Simulation summary

formula  symmetry  case  method  remark  formation energy [eV]
KLiHgF6  P312  neutral He interstitial, 27-atom cell, from the pure elements  DFT-PBEsol  -  0.2
trigonal MgZn5S5Se  P3m1, No. 156  neutral antisite zinc on the magnesium sublattice, vs. pure elements, 48 atoms/cell  optPBE-vdW  -  1.4
tetragonal Sr2Pd5P2  P4/mmm, No. 123  neutral phosphorus vacancy, vs. pure elements, 36 atoms/cell  DFT-r2SCAN  -  1.6
monoclinic Cs2Li2ThSe4  C2/m, No. 12  neutral lithium vacancy, vs. pure elements, 27 atoms/cell  TM  doubtful: it includes the strain energy of another functional's geometry  3.3